Relaxed structures from a DFT study of the aqueous equilibrium [WO3(OH)]⁻ + C6H5NO2 ⇌ [WO2(C6H4NO2)(OH)2]⁻; ligand, in any protonation state: picolinate

They can include metastable forms and fragments. Learned potentials proposed many of the starting structures.

A dissolved species (6 C, 6 H, 1 N, 6 O and 1 W atoms, charge -1, singlet), relaxed in B3LYP-D4 in a continuum of water:
20
pbc="F F F"
W -1.602 -1.058 -1.416
N -0.302 0.189 0.138
C -0.798 1.072 1.013
C 0.022 1.756 1.912
C 1.396 1.512 1.891
C 1.907 0.591 0.973
C 1.021 -0.051 0.112
C 1.471 -1.068 -0.912
O 0.521 -1.588 -1.606
O 2.667 -1.349 -1.038
H -1.878 1.23 0.99
H -0.418 2.466 2.613
H 2.063 2.031 2.582
H 2.973 0.367 0.919
O -1.447 -2.416 -0.005
O -3.052 -0.38 -0.72
O -1.047 0.457 -2.536
O -2.106 -2.044 -2.771
H -0.659 -2.978 -0.039
H -0.733 1.263 -2.101

A dissolved species (6 C, 4 H, 1 N, 5 O and 1 W atoms, charge -1, singlet), relaxed in B3LYP-D4 in a continuum of water:
17
pbc="F F F"
W 2.515 0.8 0.078
N 0.319 0.027 -0.292
C -0.153 -0.404 -1.467
C -1.47 -0.847 -1.603
C -2.309 -0.837 -0.487
C -1.809 -0.384 0.737
C -0.484 0.039 0.784
C 0.186 0.553 2.023
O 1.435 0.901 1.838
O -0.385 0.636 3.101
H 0.539 -0.393 -2.312
H -1.825 -1.192 -2.576
H -3.343 -1.178 -0.568
H -2.423 -0.356 1.637
O 3.92 1.45 0.933
O 3.059 -0.739 -0.581
O 2.229 1.926 -1.244

A dissolved species (6 C, 6 H, 1 N, 6 O and 1 W atoms, charge -1, singlet), relaxed in B3LYP-D4 in a continuum of water:
20
pbc="F F F"
W 1.634 -1.337 1.123
N 0.234 0.051 -0.184
C 0.622 0.692 -1.294
C -0.257 1.495 -2.023
C -1.572 1.631 -1.579
C -1.97 0.96 -0.42
C -1.034 0.177 0.251
C -1.364 -0.587 1.513
O -0.388 -1.262 2.004
O -2.501 -0.535 1.997
H 1.659 0.554 -1.601
H 0.095 2.002 -2.923
H -2.283 2.252 -2.128
H -2.986 1.035 -0.034
O 1.799 0.337 2.135
O 2.963 -1.037 0.029
O 2.22 -2.404 2.377
O 0.757 -2.704 0.019
H 1.791 1.174 1.647
H 0.58 -2.494 -0.91

A dissolved species (6 C, 6 H, 1 N, 6 O and 1 W atoms, charge -1, singlet), relaxed in B3LYP-D4 in a continuum of water:
20
pbc="F F F"
W -0.715 1.392 -1.735
N -0.128 0.389 0.299
C 0.49 1.024 1.302
C 0.784 0.378 2.504
C 0.428 -0.963 2.658
C -0.215 -1.618 1.605
C -0.476 -0.902 0.442
C -1.164 -1.495 -0.759
O -1.309 -0.67 -1.744
O -1.544 -2.667 -0.77
H 0.754 2.068 1.131
H 1.289 0.926 3.301
H 0.65 -1.493 3.586
H -0.513 -2.665 1.676
O -0.943 1.491 -3.49
O 1.264 0.105 -2.197
O -2.218 1.996 -1.044
O 0.478 2.64 -1.347
H 1.124 -0.602 -2.848
H 1.964 0.666 -2.57

A dissolved species (6 C, 6 H, 1 N, 6 O and 1 W atoms, charge -1, singlet), relaxed in B3LYP-D4 in a continuum of water:
20
pbc="F F F"
W -1.536 0.363 -1.715
N 0.334 -0.033 -0.365
C 1.546 0.489 -0.585
C 2.637 0.17 0.225
C 2.455 -0.713 1.29
C 1.185 -1.251 1.516
C 0.151 -0.884 0.661
C -1.259 -1.396 0.799
O -2.075 -0.937 -0.092
O -1.574 -2.182 1.693
H 1.636 1.176 -1.427
H 3.612 0.614 0.015
H 3.291 -0.979 1.94
H 0.991 -1.944 2.335
O -1.057 -0.934 -2.806
O -1.843 1.758 0.218
O -0.673 1.785 -2.318
O -3.245 0.661 -2.078
H -1.934 2.691 -0.033
H -2.643 1.547 0.726

A dissolved species with 12 outer waters (6 C, 30 H, 1 N, 18 O and 1 W atoms, charge -1, singlet), relaxed in B3LYP-D4 in a continuum of water:
56
pbc="F F F"
W -0.534 -0.023 0.859
N -1.016 1.305 -1.043
C -0.159 1.585 -2.031
C -0.521 2.389 -3.113
C -1.811 2.918 -3.16
C -2.701 2.624 -2.123
C -2.263 1.81 -1.083
C -3.14 1.43 0.08
O -2.606 0.632 0.93
O -4.291 1.884 0.181
H 0.838 1.154 -1.952
H 0.207 2.592 -3.9
H -2.122 3.551 -3.992
H -3.719 3.014 -2.113
O -0.27 1.735 1.631
O 1.136 -0.208 0.271
O -0.663 -0.919 2.344
O -1.302 -1.378 -0.304
H 0.111 2.491 1.111
H -1.161 -1.387 -1.286
O 2.901 1.826 -0.226
H 3.148 1.773 -1.162
H 2.266 1.081 -0.09
O -4.736 2.112 2.913
H -5.289 2.896 3.054
H -4.688 2.008 1.934
O 1.895 -1.425 -2.055
H 2.444 -0.798 -2.551
H 1.642 -0.943 -1.229
O -2.114 -3.704 0.794
H -2.639 -4.17 0.127
H -1.85 -2.85 0.362
O 3.464 -3.323 -0.765
H 2.954 -2.694 -1.328
H 4.366 -3.302 -1.118
O 3.067 -1.761 1.5
H 2.338 -1.208 1.135
H 3.295 -2.358 0.749
O 0.977 3.734 0.301
H 1.722 3.15 0.018
H 0.522 3.976 -0.52
O -0.718 -1.591 -2.937
H 0.252 -1.519 -2.771
H -0.944 -0.806 -3.459
O -2.03 2.707 3.578
H -1.459 2.345 2.866
H -2.949 2.481 3.32
O 1.717 -3.511 3.228
H 2.205 -2.878 2.654
H 1.174 -4.035 2.598
O 0.233 -4.992 1.37
H -0.002 -5.868 1.712
H -0.633 -4.559 1.161
O 4.862 0.411 1.314
H 4.315 -0.397 1.434
H 4.281 0.993 0.782

A dissolved species with 12 outer waters (6 C, 30 H, 1 N, 18 O and 1 W atoms, charge -1, singlet), relaxed in B3LYP-D4 in a continuum of water:
56
pbc="F F F"
W 1.654 -0.413 -0.247
N 0.406 1.298 -1.293
C 0.774 1.961 -2.394
C 0.001 2.996 -2.922
C -1.185 3.349 -2.279
C -1.569 2.648 -1.134
C -0.745 1.623 -0.677
C -1.074 0.787 0.529
O -0.235 -0.137 0.804
O -2.108 1.01 1.185
H 1.713 1.66 -2.858
H 0.336 3.514 -3.822
H -1.808 4.159 -2.665
H -2.49 2.882 -0.601
O 2.16 1.082 0.878
O 2.867 -0.211 -1.496
O 2.244 -1.67 0.835
O 0.458 -1.513 -1.342
H 2.257 2.011 0.536
H 0.632 -1.476 -2.309
O -4.707 1.152 0.036
H -4.748 0.248 -0.352
H -3.808 1.202 0.416
O -3.372 -2.763 0.934
H -3.208 -2.143 1.679
H -2.47 -3.016 0.612
O -0.872 -3.494 0.096
H -0.358 -3.477 0.939
H -0.444 -2.806 -0.463
O 2.67 3.534 -0.112
H 1.912 3.934 -0.566
H 3.236 3.161 -0.833
O -4.691 -1.433 -1.018
H -5.567 -1.842 -1.086
H -4.221 -1.947 -0.307
O 4.263 2.175 -1.883
H 4.197 2.423 -2.818
H 3.802 1.308 -1.821
O 0.685 -3.327 2.406
H 1.335 -2.794 1.899
H 0.307 -2.672 3.044
O -0.275 -1.372 4.104
H 0.27 -0.587 3.866
H -1.174 -1.181 3.755
O -2.776 -0.916 2.956
H -2.55 -0.16 2.354
H -3.503 -0.601 3.514
O 1.545 -1.108 -3.894
H 1.098 -0.368 -4.333
H 2.198 -0.682 -3.304
O 4.635 -3.001 0.333
H 4.541 -3.868 0.753
H 3.785 -2.545 0.52
O 1.375 0.814 3.51
H 1.638 0.941 2.566
H 0.961 1.651 3.766

A dissolved species with 12 outer waters (6 C, 30 H, 1 N, 18 O and 1 W atoms, charge -1, singlet), relaxed in B3LYP-D4 in a continuum of water:
56
pbc="F F F"
W -0.828 1.122 -0.086
N -0.397 -0.019 1.894
C 0.425 0.424 2.851
C 0.589 -0.267 4.053
C -0.125 -1.447 4.258
C -0.989 -1.9 3.257
C -1.096 -1.152 2.09
C -2.015 -1.525 0.961
O -1.984 -0.707 -0.039
O -2.725 -2.532 1.02
H 0.96 1.351 2.649
H 1.268 0.127 4.809
H -0.016 -2.008 5.188
H -1.574 -2.811 3.372
O -1.23 1.345 -1.796
O 0.692 -0.507 -0.66
O -2.092 2 0.779
O 0.622 2.119 0.175
H 0.391 -1.451 -0.796
H 1.193 -0.273 -1.491
O 1.967 0.163 -2.914
H 2.857 -0.198 -3.038
H 2.084 1.135 -2.717
O -2.062 -1.968 -2.571
H -1.563 -1.386 -3.19
H -2.176 -1.421 -1.766
O 2.072 2.727 -2.14
H 1.527 2.577 -1.333
H 2.985 2.851 -1.788
O -0.606 -0.053 -3.99
H -0.886 0.542 -3.246
H 0.357 -0.141 -3.827
O -1.108 1.175 -6.402
H -1.495 0.491 -6.967
H -0.929 0.719 -5.544
O -0.013 -3.049 -1.112
H -0.748 -2.839 -1.739
H 0.671 -3.474 -1.65
O 3.179 1.816 1.178
H 3.211 0.833 1.198
H 2.265 1.996 0.853
O 4.564 2.885 -0.898
H 5.177 2.228 -1.259
H 4.151 2.448 -0.107
O -1.3 2.493 5.093
H -1.943 2.124 4.442
H -1.776 3.218 5.523
O 2.858 -0.958 1.071
H 3.508 -1.43 0.529
H 2.08 -0.839 0.48
O -3.957 -3.668 -1.234
H -3.572 -3.26 -0.427
H -3.45 -3.243 -1.95
O -3.104 1.469 3.263
H -3.143 0.503 3.333
H -2.752 1.643 2.356

A dissolved species with 12 outer waters (6 C, 30 H, 1 N, 18 O and 1 W atoms, charge -1, singlet), relaxed in B3LYP-D4 in a continuum of water:
56
pbc="F F F"
W 0.145 0.653 -0.476
N 0.626 -0.284 1.606
C 1.471 0.236 2.503
C 1.692 -0.375 3.739
C 1.011 -1.553 4.044
C 0.133 -2.093 3.099
C -0.026 -1.425 1.891
C -0.926 -1.914 0.791
O -0.932 -1.172 -0.261
O -1.59 -2.949 0.911
H 1.983 1.155 2.223
H 2.389 0.078 4.445
H 1.162 -2.051 5.004
H -0.419 -3.014 3.286
O -0.238 0.737 -2.207
O 1.657 -0.957 -0.915
O -1.177 1.558 0.301
O 1.55 1.719 -0.255
H 1.33 -1.719 -1.478
H 2.442 -0.559 -1.374
O 1.824 1.568 -3.885
H 1.057 1.191 -3.398
H 1.925 2.449 -3.465
O 1.997 3.724 1.57
H 1.89 3.02 0.886
H 2.059 4.55 1.067
O -0.63 3.242 2.416
H 0.305 3.487 2.236
H -0.869 2.675 1.646
O -3.463 2.093 -1.155
H -2.654 1.898 -0.629
H -4.151 2.244 -0.49
O 1.98 3.766 -2.119
H 1.84 3.082 -1.426
H 2.887 4.077 -1.977
O -2.145 -4.883 -3.396
H -1.998 -5.792 -3.096
H -2.5 -4.413 -2.604
O -1.384 1.452 4.329
H -1 2.118 3.702
H -0.646 0.867 4.556
O -2.896 0.343 2.215
H -2.414 0.647 3.015
H -2.353 0.7 1.483
O 3.62 0.544 -2.01
H 3.339 1.163 -1.311
H 3.091 0.849 -2.787
O 0.691 -2.952 -2.378
H -0.003 -2.479 -2.905
H 1.309 -3.309 -3.033
O -1.198 -1.411 -3.599
H -1.062 -1.254 -4.545
H -0.902 -0.579 -3.155
O -3.216 -3.491 -1.261
H -2.632 -3.302 -0.487
H -3.982 -3.954 -0.889
